Computed values

tetragonal STO (I4/mcm), magnesium dopant on a titanium site (Mg<sub>Ti</sub>), charge -2, atom: O with 1 Ti at 1.84 Å, 1 Mg at 2.03 Å and 4 Sr at 2.60 to 2.87 Å, 2.0 Å from the defect / DFT-r2SCAN / Bader charge of O (ground state): -1.33 e / change in the Bader charge of O (from the perfect crystal): -0.02 e
Nb<sub>2</sub>Se<sub>3</sub> (P2<sub>1</sub>/m), crystal structure from r2SCAN, cell edges b, a, c in order of increasing length / HSE06 + Boltzmann transport with a constant mean free path (remark: the same calculation in r2SCAN missed its lab check; a component's sign depends on the scattering that is assumed; so anisotropic that a polycrystal's value can lie far from the mean) / ordinary weak-field Hall coefficient at 295 K (negative if electron-like) (averaged over directions): 1.59 ×10⁻¹⁰ m³/C
t-phase ZrO<sub>2</sub> (P42/nmc) with 18.8% Tm (cation-site basis) and 4.69% compensating O vacancies (O-site basis), cell and ions relaxed to zero stress, single Zr<sub>26</sub>Tm<sub>6</sub>O<sub>61</sub> SQS cell / DFT-r2SCAN (remark: the same calculation in r2SCAN+rVV10 missed its lab check; the tetragonal cell is distorted, and is tetragonal only on average; nearer to cubic than to tetragonal) / mean static permittivity (at fixed strain): 31.3 / lowest principal static permittivity (at fixed strain): 28.6 / middle principal static permittivity (at fixed strain): 30.5 / highest principal static permittivity (at fixed strain): 34.6
surface reaction CH<sub>3</sub>NC* + O* ⟶ CH<sub>2</sub>NC* + OH* on the W(110) slab / harmonic transition-state theory on optB88-vdW//rev-vdW-DF2 (remark: the same calculation in rev-vdW-DF2 missed its lab check on barriers) / log10 of the forward rate constant in s⁻¹ (200 °C, per site at unit coverages): -5.6 / log10 of the forward rate constant in s⁻¹ (300 °C, per site at unit coverages): -2.5 / log10 of the forward rate constant in s⁻¹ (400 °C, per site at unit coverages): -0.3 / log10 of the backward rate constant in s⁻¹ (300 °C, per site at unit coverages): 9.6